Simulation summary

formula	space group	system	functional	result
Ge4 S1 Se4 Sn1	C2/m	biaxial ε_∥ = +1%, (001) plane	GGA-PBEsol	maximum distance from Sn to its first-shell neighbors 2.919 Å; (001) out-of-plane strain -0.615 %
C2 Ge1 Si2 Sn1	Imm2	biaxially strained by +1.5% in the (010) plane, cell otherwise fixed	TPSS	theoretical E_g 0.00 eV